Computed values

BiMn3Na3P2 (C2/m) | r²SCAN | volume: 21.2 Å³/atom
ReNiF6 (I4/m) | r²SCAN+U | volume: 14.4 Å³/atom
OsKO2F2 (I4/mcm) | r²SCAN+rVV10 | volume: 14.5 Å³/atom
RbAgAlF6 (Imma) | r²SCAN | volume: 14.6 Å³/atom
HfFe2Br10 (P-1) | r²SCAN+rVV10 | volume: 28.8 Å³/atom
PdCuTl2Cl6 (P21) | r²SCAN+rVV10 | volume: 24.8 Å³/atom
MgTi2Ag2 (I4/mmm) | r²SCAN | volume: 17.4 Å³/atom
SnRh2CdSe4 (P2/m), non-spin-polarized | r²SCAN | volume: 20.5 Å³/atom
OsLaGe3 (I4mm) | GGA-PBE | volume: 20.5 Å³/atom
MnGd3Cl (P3m1) | GGA-PBE | volume: 28.5 Å³/atom
PtCo2Ti2 (Cmcm) | r²SCAN | volume: 13.6 Å³/atom
CsRbV2H6 (P-6m2) | r²SCAN+rVV10 | volume: 16.5 Å³/atom
SnNi3Zr3Ge2 (I-4m2), non-spin-polarized | r²SCAN | volume: 17.5 Å³/atom
Ga4Be5B6S20 (I-4) | HSEsol | volume: 15.9 Å³/atom
Ti3ScSe8 (P-3m1) | r²SCAN | volume: 23.2 Å³/atom
V2LaCaO6 (R32) | r²SCAN | volume: 11.3 Å³/atom